First-principles data

Task: estimate the HISS result for YIn2AlN4 (Pmm2, no. 25).
Answer: compression modulus 153 GPa